Computed values

an N dangling bond (backed by three Ga) with added F near the interface of Si3N4 on the polar faces of Al0.25Ga0.75N, 1.0 Å into the Al0.25Ga0.75N from interface 2, the N face, (000-1), of Al0.25Ga0.75N against Si3N4 | r²SCAN (remark: one site in one model; the site was built around H, so may be tight; a lower structure may be missing; a nearby site is lower; a lower state of another sort isn't counted; not checked against measurements) | E$_{bind}$ of F (isolated-atom reference, positive = stable against loss of the atom), same charge 0 with and without the atom: 2.10 eV | energy cost of removing the bound F as a free atom with the Fermi energy at the valence band edge E$_{v}$ of Al$_{0.25}$Ga$_{0.75}$N: 2.10 eV